Calculated properties

formula & space group & case & theory & remark & density of states within about 0.2 eV of the Fermi level [states/eV per atom] \\
\hline
Zr4P2Se3S & Pm & -2.25% uniaxial strain along [100], other dimensions held & MS-B86bl & doubtful & 0.324 \\